TiSi in Pnma, F migration by the interstitial mechanism, at the highest saddle for diffusion in three dimensions, F next to 1 Si and 2 Ti / DFT (r2SCAN) / lower vibrational energy ħω of F perpendicular to the migration path (host atoms fixed) 55 meV / energy ħω of the higher of the two F modes transverse to the diffusion path (frozen lattice) 57 meV
wurtzite CoO(0001) with 5.7 bridging OH per nm² (a model of cobalt's native oxide), reaction C5H7O2* + H2 → Hacac + H* at a full inhibitor layer of acetylacetone (enol) (bound by Hacac + OH* → C5H7O2* + H2O; 2.8 per nm²), 1.40 nm² cell / r2SCAN+rVV10 / length of the new H-Co bond in the product 1.59 Å